[PBE0-D3(BJ)//ωB97X-D3(BJ)] formation of SiHI2 and HF from SiH2I2 and a free F atom via gas-phase abstraction: reaction enthalpy at 298 K = -204.6 kJ/mol
[ωB97M-V//ωB97X-D3(BJ)] gas-phase protolysis SiH(N(CH3)2)3 + N2H4 → SiH(N(CH3)2)2(NHNH2) + HN(CH3)2: reaction enthalpy at 298 K = 3.1 kJ/mol, Gibbs energy of reaction at 100 °C and 1 bar = -3.0 kJ/mol, Gibbs energy of reaction at 200 °C and 1 bar = -4.9 kJ/mol, Gibbs energy of reaction at 300 °C and 1 bar = -6.8 kJ/mol, Gibbs energy of reaction at 400 °C and 1 bar = -8.8 kJ/mol
[PBE0-D3(BJ)//ωB97X-D3(BJ)] the gas-phase ligand exchange NiCl2 + Al(N(CH3)2)3 → Ni(N(CH3)2)Cl + Al(N(CH3)2)2Cl (remark: not checked against measurements): reaction enthalpy at 298 K = -31.8 kJ/mol
[PW6B95-D3(BJ)//ωB97X-D3(BJ)] gas-phase oxidative addition CoCp(CO) + HBr → CoHCpBr(CO) (remark: the same calculation in ωB97M-V missed its lab check on transition metals' reaction enthalpies; a species has a lower, rearranged form): reaction enthalpy at 298 K = -64.3 kJ/mol
[r2SCAN-D4//ωB97X-D3(BJ)] gas-phase abstraction Co(Me-amd)2 + CH3 → Co(CH3NC(CH2)NCH3)(Me-amd) + CH4, Me-amd: N,N'-dimethylacetamidinate (remark: the same calculation in ωB97M-V missed its lab check on transition metals' reaction enthalpies; a ground state's spin is unsure): reaction enthalpy at 298 K = -33.2 kJ/mol
[ωB97M-V//ωB97X-D3(BJ)] gas-phase reaction Ru(C2H5)Cp(CO)2 + Si(OH)3(Si(OH)3) → Ru(Si(OH)3)Cp(CO)2 + Si(OH)3(CH2CH3), second reactant: a molecular model of an oxygen vacancy, which is an Si-Si bond; surface modeled: silica (remark: not checked against measurements): reaction enthalpy at 298 K = -160.5 kJ/mol, Gibbs energy of reaction at 100 °C and 1 bar = -163.4 kJ/mol, Gibbs energy of reaction at 200 °C and 1 bar = -163.8 kJ/mol, Gibbs energy of reaction at 300 °C and 1 bar = -164.1 kJ/mol, Gibbs energy of reaction at 400 °C and 1 bar = -164.3 kJ/mol
[PBE0-D3(BJ)//ωB97X-D3(BJ)] addition WOCl4(g) + HBr(g) → W(OH)BrCl4(g) (remark: not checked against measurements): reaction enthalpy at 298 K = 22.7 kJ/mol
[PBE0-D3(BJ)//ωB97X-D3(BJ)] gas-phase oxidative addition Ir(MeCp) + Cl2 → Ir(MeCp)Cl2 (remark: the same calculation in ωB97M-V missed its lab check on transition metals' reaction enthalpies; strong spin-orbit coupling is left out): reaction enthalpy at 298 K = -591.3 kJ/mol
[r2SCAN-D4//ωB97X-D3(BJ)] ligand redistribution TaH3Br2(g) + BH3(g) → TaH4Br(g) + BH2Br(g) (remark: not checked against measurements): reaction enthalpy at 298 K = 118.5 kJ/mol
[PBE0-D3(BJ)//ωB97X-D3(BJ)] gas-phase protolysis Pt(CH3)3Cp + HBr → Pt(CH3)2CpBr + CH4 (remark: the same calculation in ωB97M-V missed its lab check on transition metals' reaction enthalpies): reaction enthalpy at 298 K = -97.3 kJ/mol
[CCSD(T)//ωB97X-D3(BJ)] oxygen-transfer redox reaction PtCl2(CO)2(g) + N2O(g) → PtOCl2(CO)2(g) + N2(g) (remark: the same calculation in ωB97M-V missed its lab check on transition metals' reaction enthalpies; a species has a lower, rearranged form; strong spin-orbit coupling is left out): reaction enthalpy at 298 K = 153.1 kJ/mol
[PW6B95-D3(BJ)//ωB97X-D3(BJ)] protonolysis reaction Nb(NH2)F4(g) + NH3(g) → Nb(NH2)2F3(g) + HF(g) (remark: the same calculation in ωB97M-V missed its lab check on transition metals' reaction enthalpies): reaction enthalpy at 298 K = 75.4 kJ/mol
[PW6B95-D3(BJ)//ωB97X-D3(BJ)] protonolysis reaction Ta(NH2)2I3(g) + NH3(g) → Ta(NH2)3I2(g) + HI(g) (remark: the same calculation in ωB97M-V missed its lab check on transition metals' reaction enthalpies): reaction enthalpy at 298 K = 46.3 kJ/mol
[CCSD(T)//ωB97X-D3(BJ)] ligand redistribution NiCl2(g) + AlI3(g) → NiClI(g) + AlClI2(g) (remark: not checked against measurements): reaction enthalpy at 298 K = -26.7 kJ/mol
[r2SCAN-D4//ωB97X-D3(BJ)] gas-phase Si2H6 activation by Ru(CH2CHCH2)2 through oxidative addition to yield Ru(CH2CHCH2)2(SiH3)2 (remark: the same calculation in ωB97M-V missed its lab check on transition metals' reaction enthalpies): reaction enthalpy at 298 K = -204.1 kJ/mol
[ωB97M-V//ωB97X-D3(BJ)] abstraction reaction Ni(TMEDA)Cl2 + O -> Ni(CH3N(CH3)CH2CHN(CH3)CH3)Cl2 + OH (gas phase), tmeda: tetramethylethylenediamine (remark: this method missed its lab check on transition metals' reaction enthalpies; spin-contaminated): reaction enthalpy at 298 K = -54.6 kJ/mol, Gibbs energy of reaction at 100 °C and 1 bar = -69.5 kJ/mol, Gibbs energy of reaction at 200 °C and 1 bar = -73.3 kJ/mol, Gibbs energy of reaction at 300 °C and 1 bar = -77.1 kJ/mol, Gibbs energy of reaction at 400 °C and 1 bar = -80.8 kJ/mol
[CCSD(T)//ωB97X-D3(BJ)] gas-phase CH3CH2I activation by Pt(CH3)2(CO) through oxidative addition to yield Pt(C2H5)(CH3)2I(CO) (remark: the same calculation in ωB97M-V missed its lab check on transition metals' reaction enthalpies; the path may end in a higher isomer of the product): reaction enthalpy at 298 K = -92.2 kJ/mol
[r2SCAN-D4//ωB97X-D3(BJ)] the gas-phase abstraction Ga(CH3)3 + F → Ga(CH2)(CH3)2 + HF: reaction enthalpy at 298 K = -157.6 kJ/mol
[ωB97M-V//ωB97X-D3(BJ)] gas-phase ligand exchange CoCl2 + (CH3)3CNH2 → Co((CH3)3CNH)Cl + HCl (remark: this method missed its lab check on transition metals' reaction enthalpies): reaction enthalpy at 298 K = 82.8 kJ/mol, Gibbs energy of reaction at 100 °C and 1 bar = 85.0 kJ/mol, Gibbs energy of reaction at 200 °C and 1 bar = 85.9 kJ/mol, Gibbs energy of reaction at 300 °C and 1 bar = 86.6 kJ/mol, Gibbs energy of reaction at 400 °C and 1 bar = 87.4 kJ/mol
[r2SCAN-D4//ωB97X-D3(BJ)] protonolysis reaction GeCl(OH)3(g) + H2O(g) → Ge(OH)4(g) + HCl(g): reaction enthalpy at 298 K = 25.0 kJ/mol
[r2SCAN-D4//ωB97X-D3(BJ)] the gas-phase oxidative addition RhCl(CO)2 + Cl2 → RhCl3(CO)2 (remark: the same calculation in ωB97M-V missed its lab check on transition metals' reaction enthalpies): reaction enthalpy at 298 K = -169.4 kJ/mol
[r2SCAN-D4//ωB97X-D3(BJ)] Ir(EtCp)(CO)2 + NH2 → Ir(cyclo[C(CHCH3)CHCHCHCH])(CO)2 + NH3 in the gas phase (remark: the same calculation in ωB97M-V missed its lab check on transition metals' reaction enthalpies): reaction enthalpy at 298 K = -85.2 kJ/mol
[ωB97M-V//ωB97X-D3(BJ)] silylation channel of the gas-phase Al(CH3)3 + Si2Cl6 reaction leading to Al(SiCl3)(CH3)2 + SiCl3CH3 (remark: not checked against measurements): reaction enthalpy at 298 K = -36.6 kJ/mol, Gibbs energy of reaction at 100 °C and 1 bar = -42.9 kJ/mol, Gibbs energy of reaction at 200 °C and 1 bar = -45.0 kJ/mol, Gibbs energy of reaction at 300 °C and 1 bar = -47.2 kJ/mol, Gibbs energy of reaction at 400 °C and 1 bar = -49.4 kJ/mol
[ωB97M-V//ωB97X-D3(BJ)] the gas-phase ligand exchange RuOF4 + Al(CH3)2Cl → RuOClF3 + Al(CH3)2F (remark: not checked against measurements): reaction enthalpy at 298 K = -59.9 kJ/mol, Gibbs energy of reaction at 100 °C and 1 bar = -64.8 kJ/mol, Gibbs energy of reaction at 200 °C and 1 bar = -66.1 kJ/mol, Gibbs energy of reaction at 300 °C and 1 bar = -67.5 kJ/mol, Gibbs energy of reaction at 400 °C and 1 bar = -68.8 kJ/mol